Calculated properties

BaSrS$_{2}$O$_{6}$ (R-3) by r2SCAN+D4 => formation enthalpy -2.33 eV/atom
BaPb$_{2}$N$_{2}$ (P-3m1) by BEEF-vdW (remark: without LO-TO splitting) => top zone-centre optical mode 431 cm^-1